Computed values

Task: estimate the HSE06 result for ordered Sr0.5Ca0.5HfO3 [Imm2, orthorhombic].
Answer: calculated band gap 5.71 eV

Task: estimate the HSE06+D3(BJ) result for As4S5 [P21] (on the lattice of P4S5).
Answer: calculated smallest direct gap 2.478 eV

Q: What does BLYP give for RbNaCaH4 [I4mm]?
A: The hole mass (harmonic mean over directions) is 2.128 m_e.

Q: What does MACE-MPA-0 (machine-learned potential) give for Sr3Al2Se6 [I4/mmm]?
A: The shear modulus (Hill average) is 15.41 GPa, the Young's modulus (Hill average) is 41.70 GPa, the elastic constant C11 is 61.32 GPa, the elastic constant C12 is 50.24 GPa, the elastic constant C13 is 27.06 GPa and the elastic constant C33 is 93.77 GPa.